Simulation summary

Q: What does DFT (PBEsol) give for the band of the antisymmetric deformation of CH3 bonded to C (mixed with the scissor of CH2 bonded to two C; 2 modes per cell) at the reacting site before the step O-H* + O-Si(nPr)Cl2* → (O)2Si(nPr)Cl* + HCl (earlier: Si(nPr)Cl3 binds at O-H and loses Cl as HCl) on amorphous SiO2 with 4.1 OH/nm² (1.5 nm² cell) (remark: such values missed their lab check in r2SCAN+rVV10; one small patch, and a learned potential made the glass)?
A: The harmonic wavenumber (intensity-weighted mean) is 1423 cm-1.